| compound | symmetry | case | method | remark | lowest thermodynamically stable charge state [e] |
|---|---|---|---|---|---|
| hexagonal La₂O₃ | P3̄m1 | Ti substitutional on La | DD-RSH-CAM | a charge may not be stable; a further charge may be stable; this method missed its lab check | -5 |
| diamond-cubic Ge | Fd-3m | Cd on Ge's site | DD-RSH-CAM | a further charge may be stable; a charge may not be stable; this method missed its lab check | -2 |
| alpha-GeSe | Pnma | interstitial C | r2SCAN+rVV10 with HSE06 band edges | a lower state may be missing | -2 |
| wurtzite InN | P6₃mc | Ta interstitial | DD-RSH-CAM | a lower state may be missing; a further charge may be stable; this method missed its lab check | 0.00 |